First-principles data

| Formula | Space group | System | Functional | Remark | CO2 dissociated-state energy with the fragments next to each other (r2SCAN meta-GGA) [eV] |
|---|---|---|---|---|---|
| In2Bi | P63/mmc | (11-20) surface | r2SCAN meta-GGA | on (11−20), nearest to In | 0.90 |
| Bi6CaS9 | P-31m, #162 | (0001) facet | r2SCAN meta-GGA | on (0001), nearest to Bi | 0.72 |
| AlGaPt2 | P2_1, #4 | (100) facet | r2SCAN meta-GGA | on (100), C next to Pt, O to Al, Ga and Pt | -0.33 |
| BiIn8 | I4/mmm, #139 | (301) facet | r2SCAN meta-GGA | on (301), nearest to In | 0.68 |